According to PBEsol, LuGaAl2O6 (lutetium gallium aluminum oxide) (Cm, No. 8) has a mean distance d_avg of the 6 nearest atoms from the Lu site of 2.184 Å.